DFT results

gas-phase silyl-transfer TS leading from the reactants IrCl₃ and Si₂H₆ to the products Ir(SiH₃)Cl₂ and SiH₃Cl, on the triplet surface; ωB97X-D3(BJ); Ir···Cl separation in the bond undergoing cleavage 2.40 Å; Ir-Cl Mayer bond order (breaking bond) 0.48; length of the breaking Si–Si bond 2.67 Å; Mayer bond order for the silicon–silicon bond being cleaved 0.53; Ir···Si separation in the nascent bond 2.28 Å; forming-bond Ir-Si Mayer BO 0.88